Computed values

compound; space group; theory; elastic constant C44 [GPa]; Poisson's ratio (Voigt–Reuss–Hill average); speed of sound (longitudinal, polycrystalline) [km s⁻¹]; transverse sound velocity v_t of the polycrystalline aggregate [km s⁻¹]; Debye temperature from elastic constants [K]
Ag8Cu; P-3m1; GFN1-xTB (tight binding); 21.99; 0.404; 3.879; 1.558; 198.9